DFT results

Calculations on a single Mn adatom on bare NiSi(010), in the setting Pnma, whose b is the shortest axis with transition-state theory on r2SCAN+rVV10 (remark: this method missed its lab check on barriers; probably depends on the cell's size; the thin slab distorts; the surface is metastable, as it has a lower form) yield a single-path hopping rate in the second most favorable direction at 25 °C of 1.4e-11 s⁻¹, a single-path hopping rate in the second most favorable direction at 100 °C of 7.7e-07 s⁻¹, a single-path hopping rate in the second most favorable direction at 250 °C of 0.20 s⁻¹ and a single-path hopping rate in the second most favorable direction at 400 °C of 190 s⁻¹.